Compound; Case; Method; Remark; log10 rate constant (cm3 molecule-1 s-1, 100 °C, high-P limit); log10 rate constant (cm3 molecule-1 s-1, 200 °C, high-P limit); log10 rate constant (cm3 molecule-1 s-1, 300 °C, high-P limit); log10 rate constant (cm3 molecule-1 s-1, 400 °C, high-P limit)
the gas-phase abstraction Rh(MeCp)(chd) + CH3 → Rh(cyclo[C(CH2)CHCHCHCH])(chd) + CH4; chd: 1,3-cyclohexadiene; transition-state theory with Eckart tunneling on r2SCAN-D4//ωB97X-D3(BJ); not checked against measurements; -16.7; -16.1; -15.6; -15.2
the gas-phase abstraction Ni(EtCp)2 + F → Ni(cyclo[C(CHCH3)CHCHCHCH])(EtCp) + HF; -; transition-state theory with Eckart tunneling on PBE0-D3(BJ)//ωB97X-D3(BJ); "not checked against measurements; in ωB97M-V at 300 °C it's limited by collisions, so only an upper bound; overstated, as the saddle lies below the reactants"; -9.3; -9.2; -9.2; -9.2